formula	case	functional	remark	shift of the vacuum level from the unmodified surface, relative to the potential deep in the slab [eV]
GaN(0001) surface with 3/4 ML NH2 and 1/4 ML NH3 atop Ga, after substitution of Br for 8.6 NH2 per nm²	1.05 nm² surface cell	HSE06//r2SCAN+rVV10	a rebuilt layer, which a real surface needn't reach; the polar slab has an unscreened field	2.66
initially adsorbate-free monoclinic HfO2(-111) after uptake of 5.3 HCl per nm²	1.31 nm² surface cell	HSE06//r2SCAN+rVV10	a rebuilt layer, which a real surface needn't reach	0.87
a rearranged form of hydroxylated tetragonal SrTiO3(001), SrO-ended, with OH that bridge two Sr and lattice OH, after replacing 6.6 OH per nm² by F	1.21 nm² cell	RPBE//r2SCAN+rVV10	-	1.44
H-capped Ge(111) (H:Ge = 1:1 in the top layer) carrying 7.2 adsorbed O per nm²	1.25 nm² surface cell	RPBE//r2SCAN+rVV10	r2SCAN+rVV10 missed its lab check on level shifts	0.43